Calculated properties

PET-OMat-S (machine-learned potential) run on VCr2 (I4/mmm) finished: energy of formation = -0.08 eV/atom
PET-OMat-S (machine-learned potential) run on ordered PdPtSi0.5Ge0.5 (P3m1), 2/2 superlattice finished: energy of formation = -0.57 eV/atom
WC run on BaGaBi (P3m1) (remark: doubtful: it includes the strain energy of another functional's geometry) finished: energy of formation = -0.64 eV/atom
HSE06 run on NaCuClI (P3m1) finished: energy of formation = -1.13 eV/atom
r²SCAN-L run on ordered Cd0.5Hg0.5SnSe (Pmma), 2/2 superlattice (remark: doubtful: it includes the strain energy of another functional's geometry) finished: energy of formation = -0.24 eV/atom
r2SCAN run on TiIrRhZn (F-43m) finished: energy of formation = -0.84 eV/atom
PBEsol run on ordered Sc3Si0.5Ge0.5S2 (Pmmn), 2/2 superlattice finished: energy of formation = -1.64 eV/atom
PET-OMat-S (machine-learned potential) run on TaWRh4Ni2 (Amm2), 1/1 superlattice finished: energy of formation = -0.37 eV/atom
PBEsol run on Cr3Si-type Nb3Sb finished: energy of formation = -0.34 eV/atom
MS2 run on Sc4Ag2MgCu (Amm2), 1/1 superlattice (remark: doubtful: it includes the strain energy of another functional's geometry) finished: energy of formation = -0.19 eV/atom
PBEsol run on Nb3Ta2Mo2 (R-3m) finished: energy of formation = -0.10 eV/atom
LDA run on ZnCdAs4 (F222), 1 + 1 superlattice finished: energy of formation = -0.04 eV/atom
r2SCAN run on PtAlIn (P4/mmm), 2/2 superlattice finished: energy of formation = -0.77 eV/atom
r2SCAN run on NaCl-type gallium telluride finished: energy of formation = -0.22 eV/atom; vs measured: GaTe (C2/m): formation enthalpy -78.8 kJ/mol (298 K, calorimetry)
PBEsol run on ZnGa2Se4 (P-42m) finished: energy of formation = -0.61 eV/atom
BEEF-vdW run on YLuTa2S8 (P2/m), 1 + 1 superlattice finished: energy of formation = -1.40 eV/atom
GAM run on ordered NbAl0.5Ga0.5 (P2/c), 2/2 superlattice (remark: doubtful: it includes the strain energy of another functional's geometry) finished: energy of formation = -0.34 eV/atom
r2SCAN run on ScCu2Al3 (P6/mmm) finished: energy of formation = -0.38 eV/atom
PET-MAD-S 1.6 (machine-learned potential) run on Ba2ScBiN6 (P4/mmm), 1/1 superlattice finished: energy of formation = 0.27 eV/atom
MS-B86bl run on CdAlPd2 (Fm-3m) (remark: doubtful: it includes the strain energy of another functional's geometry) finished: energy of formation = -0.62 eV/atom
PBEsol run on ZnAsP (I212121) finished: energy of formation = -0.09 eV/atom
PET-MAD-S 1.6 (machine-learned potential) run on Y3Sc3Zn2N2 (R-3m), 2/2 superlattice finished: energy of formation = -0.98 eV/atom
PBEsol run on ordered AgAl0.5Ga0.5S2 (P3m1), 3/3 superlattice finished: energy of formation = -0.58 eV/atom
OFR2 run on Ta4WRu (P4/mmm) (remark: doubtful: it includes the strain energy of another functional's geometry) finished: energy of formation = -0.23 eV/atom
vdW-DF-cx run on SrMg2Ge2 (I4/mmm) (remark: doubtful: it includes the strain energy of another functional's geometry) finished: energy of formation = -0.54 eV/atom
RPA@r²SCAN run on PdPtSi (P4/nmm), 1/1 superlattice finished: energy of formation = -0.62 eV/atom
PBEsol+D3(BJ) run on SrCdBiH (P4/nmm) finished: energy of formation = -0.58 eV/atom
r2SCAN run on Zr3N (R-3c) finished: energy of formation = -1.06 eV/atom
SCAN run on ordered In0.5Ga0.5Se, 2D slab (remark: doubtful: it includes the strain energy of another functional's geometry) finished: energy of formation = -0.58 eV/atom
HSE06 run on Ag3Al (Pmmn) finished: energy of formation = -0.06 eV/atom
PET-OMat-S (machine-learned potential) run on LiYbAg2Sb2 (P-3m1) finished: energy of formation = -0.49 eV/atom
r2SCAN run on CoRhPt4 (Cmme), 2/2 superlattice finished: energy of formation = -0.11 eV/atom